crystal & symmetry & case & theory & result \\
\hline
MgTiIrAl & F$\bar{4}$3m & (001) biaxial strain, ε$_∥$ = +2.4%, ε$_⊥$ = 0 & r2SCAN0 & calculated smallest direct gap 2.557 eV \\
LiYSTe & P3m1 & - & r2SCAN & calculated smallest direct gap 2.829 eV \\
TlAlPAs & R3m & - & HSE06 & calculated smallest direct gap 0.713 eV; directional harmonic mean hole mass ⟨1/m$_h$*⟩⁻¹ 0.126 m_0 \\
Zn$_5$S$_3$Se$_2$ & I$\bar{4}$m2 & - & WC & calculated smallest direct gap 1.528 eV \\